Calculated properties

| Compound | Symmetry | Theory | Result |
|---|---|---|---|
| ordered Zn0.375Cd0.625Se0.5Te0.5 | #8 | PET-OMat-S (machine-learned potential) | average volume per atom 30.5 Å³/atom |
| ScNb4Fe5 | P4/mmm | DFT-PBEsol | a-axis lattice constant 3.026 Å; cell parameter along the c axis 15.25 Å; crystallographic density Dx 8.275 g/cm3; mean NN distance 2.606 Å; shortest center-to-vertex distance in the Nb coordination polyhedron 2.558 Å; first-shell Nb bond distance (max.) 2.625 Å |